Task: estimate the DFT (PBEsol) result for the (11-20) surface of Sn2CGe (P3m1) (7.9 Å slab).
Answer: electron affinity χ 4.2 eV

Q: What does DFT (PBEsol) give for the (11-20) surface of zinc germanium arsenide (ZnGeAs2) (R3m) (4.0 Å slab)?
A: The ionisation energy is 5.4 eV.

Task: estimate the DFT (PBEsol) result for a (100) surface slab of PdCo (~8 Å thick ({110} of the parent cubic lattice), outermost Pd replaced by Ni).
Answer: calculated band gap 0.0 eV

Q: What does DFT (PBE) give for TaMo (Cmmm)?
A: The density of states within about 0.4 eV of the Fermi energy is 0.734 states/eV per atom.

Task: estimate the mBJ result for Si at the N position (Si_N) (site 2 of 3) in Al5GaN6 (P31m) (substitution level 1/18).
Answer: net spin magnetisation per cell 1 μ_B and largest on-site spin moment 0.251 μ_B

Task: estimate the PBE+D3(BJ) result for P at the Te position (P_Te) (site 1 of 2) in In4Te2SeS (P3m1) (at a (0001) biaxial strain of -1% (ordered structure's axes), site fraction 1/8) (remark: doubtful).
Answer: net spin magnetisation per cell 0.188 μ_B and largest on-site spin moment 0.028 μ_B

Task: estimate the DFT (PBE) result for the (010) surface of Ge4S2SeTe (Cm) (9.9 Å film) (remark: doubtful: it includes the strain energy of another functional's geometry).
Answer: surface formation energy 0.2 J/m²

Q: What does HSE03 give for a sheet of Ge2AsP?
A: The electron affinity χ is 3.7 eV.